Relaxed structures from a DFT study of one impact of a neutral 75 eV Ar atom on bare Si(100), with buckled dimers (p(2×2)); incident along the normal, on a line that passes 1.79 Å from Si at the top and 0.84 Å from Si 1.4 Å below the top

They can include metastable forms, forms that only their symmetry keeps from distorting, and reference structures, such as a clean host or a free molecule. Many lattices were held, and may come from another functional. Learned potentials proposed many of the starting structures, and made any amorphous part.

A slab after an impact (32 H and 144 Si atoms), relaxed in r2SCAN with the first 64 atoms held:
176
Lattice="10.8715 10.8715 0 -10.8715 10.8715 0 0 0 25.9" pbc="T T F"
H -1.903 3.509 2
H 3.515 3.532 2.007
H -0.791 4.62 2
H 4.622 4.638 2.007
H -4.622 6.233 2.007
H 0.791 6.251 2
H -3.515 7.339 2.007
H 1.903 7.362 2
H -7.338 8.945 2
H 3.533 8.945 2
H -1.92 8.968 2.007
H 8.951 8.968 2.007
H -6.227 10.056 2
H -0.814 10.074 2.007
H 4.644 10.056 2
H 10.057 10.074 2.007
H -10.057 11.669 2.007
H -4.644 11.687 2
H 0.814 11.669 2.007
H 6.227 11.687 2
H -8.951 12.775 2.007
H -3.533 12.798 2
H 1.92 12.775 2.007
H 7.338 12.798 2
H -1.903 14.381 2
H 3.515 14.404 2.007
H -0.791 15.492 2
H 4.621 15.51 2.007
H -4.622 17.105 2.007
H 0.791 17.123 2
H -3.515 18.211 2.007
H 1.903 18.234 2
Si 0 0 2.928
Si -2.718 2.718 2.928
Si 2.718 2.718 2.928
Si -5.436 5.436 2.928
Si 0 5.436 2.928
Si 5.436 5.436 2.928
Si -8.154 8.154 2.928
Si -2.718 8.154 2.928
Si 2.718 8.154 2.928
Si 8.154 8.154 2.928
Si -5.436 10.872 2.928
Si 0 10.872 2.928
Si 5.436 10.872 2.928
Si -2.718 13.589 2.928
Si 2.718 13.589 2.928
Si 0 16.307 2.928
Si -1.359 1.359 4.287
Si -4.077 4.077 4.287
Si 1.359 4.077 4.287
Si -6.795 6.795 4.287
Si -1.359 6.795 4.287
Si 4.077 6.795 4.287
Si -9.513 9.513 4.287
Si -4.077 9.513 4.287
Si 1.359 9.513 4.287
Si 6.795 9.513 4.287
Si -6.795 12.231 4.287
Si -1.359 12.231 4.287
Si 4.077 12.231 4.287
Si -4.077 14.948 4.287
Si 1.359 14.948 4.287
Si -1.359 17.666 4.287
Si 2.731 5.415 5.648
Si -2.705 5.452 5.598
Si -0.006 8.143 5.644
Si -5.472 8.174 5.603
Si 5.442 8.152 5.633
Si -8.193 10.918 5.603
Si 2.729 10.878 5.622
Si -0.007 13.597 5.631
Si -2.721 16.325 5.612
Si 0.003 19.037 5.63
Si -0.051 2.719 5.663
Si -2.695 10.848 5.655
Si 8.112 10.938 5.732
Si -5.417 13.564 5.653
Si 5.442 13.586 5.66
Si 2.752 16.256 5.67
Si -4.113 6.776 6.889
Si -6.833 9.563 6.904
Si 1.385 17.654 6.943
Si 1.344 1.375 7
Si -1.472 4.053 7.028
Si 1.353 6.782 6.984
Si -1.353 9.483 7.042
Si 4.085 9.519 6.967
Si 9.509 9.514 6.996
Si -4.065 12.176 7.016
Si 1.357 12.227 6.962
Si -6.778 14.916 7.011
Si -1.371 14.986 6.954
Si -4.043 17.679 6.983
Si 4.129 14.893 7.093
Si 6.744 12.364 7.202
Si -8.003 8.058 8.234
Si -5.082 5.206 8.35
Si 0.012 5.355 8.299
Si -2.815 8.106 8.297
Si 2.679 8.194 8.323
Si -5.466 10.793 8.347
Si -2.725 13.624 8.291
Si -5.406 16.325 8.313
Si -0.027 16.375 8.299
Si 0.121 21.619 8.316
Si 0.071 10.827 8.354
Si 5.329 10.882 8.435
Si -8.106 13.518 8.382
Si 2.716 13.483 8.42
Si -2.69 19.03 8.376
Si -3.205 3.358 8.543
Si -1.871 6.327 9.473
Si -1.129 12.44 9.498
Si 4.222 6.999 9.569
Si -6.288 7.1 9.589
Si -4.552 9.029 9.628
Si 1.438 15.086 9.562
Si 1.495 20.202 9.615
Si 1.578 4.151 9.746
Si 6.853 9.599 9.669
Si 1.695 9.802 9.747
Si -4.08 14.944 9.684
Si 3.439 11.586 9.766
Si -6.816 12.08 9.76
Si -1.331 17.693 9.785
Si -0.676 0.973 10.201
Si 0.545 6.675 10.378
Si -1.764 2.968 10.539
Si 2.841 16.668 10.654
Si 2.983 5.646 10.91
Si 0.133 13.773 10.931
Si 5.468 8.334 11.007
Si -5.475 13.573 11
Si -8.058 10.53 11.11
Si 8.196 10.81 11.133
Si -2.719 16.259 11.066
Si 0.097 19.048 11.147
Si -2.136 11.522 11.324
Si -1.431 7.604 11.383
Si -0.642 4.871 11.485
Si -2.936 5.871 11.84
Si -6.619 8.48 11.827
Si 0.782 8.644 11.848
Si 0.972 1.004 11.939
Si 3.534 14.889 11.941
Si 1.624 3.278 12.013
Si -4.556 9.651 11.962
Si 3.442 11.629 12.137
Si -4.245 12.005 12.207
Si 3.932 3.948 12.311
Si 6.712 6.773 12.284
Si -2.254 9.444 12.34
Si -1.343 14.884 12.377
Si 1.229 17.388 12.403
Si 1.315 12.581 12.572
Si -1.169 20.506 12.584
Si 1.906 6.715 12.743
Si 7.018 12.226 12.743
Si 4.323 9.451 12.796
Si -1.857 2.477 12.938
Si 4.946 13.35 12.868
Si 3.505 17.255 13.005
Si 4.681 5.983 13.225
Si 7.768 8.634 13.219
Si -0.595 11.407 13.337
Si -2.366 12.92 13.333
Si 0.654 4.785 13.572
Si -1.727 4.771 13.698
Si 1.878 14.575 13.684
Si -0.406 0.705 13.828
Si 6.267 10.269 13.829
Si -0.464 9.156 13.929
Si 0.042 16.069 13.905
Si 3.444 7.672 14.248
Si 4.044 15.106 14.436
